First-principles data

Q: What does HSE06 ΔSCF on r2SCAN+rVV10 geometries give for an N atom (in C2H8N, which has no bond to the surface; bonded to 2 H and 2 C; donating 2 H bonds to O) of reacted HNMe2 (turned into C2H8N (with H from the slab, with no bond to the surface)) on amorphous SiO2 surface with OH at an areal density of 4.1 nm⁻² (adsorbate coverage of 0.69 per nm²) (remark: not checked against measurements; one small patch, and a learned potential made the glass; the surface is metastable, as it has a lower form; other products may be lower)?
A: The core-level N 1s binding-energy shift (relative to N bonded to H and 2 C in gaseous HNMe2) is 2.12 eV.